DFT results

1. PtTe (Cmcm): r2SCAN formation enthalpy -0.27 eV atom⁻¹
2. NaCdZn2F7 (Imma): r2SCAN shifted to the HSE06 gap RI at 589 nm (along a) 1.50, nb(589 nm) 1.50, refractive index n in the crystallographic c direction at λ = 589 nm 1.49
3. Cs4HCl2F (P2/m): r2SCAN+rVV10 calculated minimum direct energy gap 3.76 eV
4. Mg2ZrZn4 (Immm): r2SCAN Vzz at the Mg nucleus -0.30 ×10²¹ V/m², ηQ(Mg) 0.92, modulus of the magnesium nuclear quadrupole coupling e²Qq/h 1.42 MHz, highest zero-field quadrupole resonance frequency of the Mg nuclei 0.381 MHz, Vzz at the Zr nucleus -9.98 ×10²¹ V/m², ηQ(Zr) 0.20